Crystal & System & Functional & Remark & Result \\
\hline
CHCCCHC adsorbed on Ir(100) & - & r²SCAN+rVV10//rev-vdW-DF2 & the same calculation in rev-vdW-DF2 missed its lab check & ΔE$_{form}$ (ref. CH$_{4}$(g) and H$_{2}$(g)) 5.88 eV \\
SiH2I adsorbed on Si-terminated CoSi2(111) precovered with 0.7 iPr-dad per nm² & 1.49 nm² cell, iPr-dad: 1,4-diisopropyl-1,4-diazabutadiene & r²SCAN+rVV10//rev-vdW-DF2 & the same calculation in rev-vdW-DF2 missed its lab check on clean surfaces & formation energy relative to SiH$_{4}$(g), HI(g) and H$_{2}$(g) -2.19 eV \\
SiHI2 adsorbed on Si-terminated tetragonal MoSi2(112) precovered with 14.5 F per nm² & 1.24 nm² cell & optB88-vdW//rev-vdW-DF2 & the same calculation in rev-vdW-DF2 missed its lab check on clean surfaces; the surface itself rearranges; the layer rearranges into a higher form than its reference, and a lower one may exist; an adsorbed state may be short-lived; the layer has a lower arrangement that the search missed; may include a further rebuilding of the surface & formation energy relative to HI(g), SiH$_{4}$(g) and H$_{2}$(g) -1.82 eV; adsorption energy difference from the bare surface (positive if weaker) 0.95 eV \\
atomic N adsorbed on Ru(0001) precovered with 1.3 cod per nm² & 1.59 nm² cell, cod: 1,5-cyclooctadiene & rev-vdW-DF2 & this method missed its lab check on clean surfaces & ΔE$_{form}$ (ref. NH$_{3}$(g) and H$_{2}$(g)) -0.38 eV \\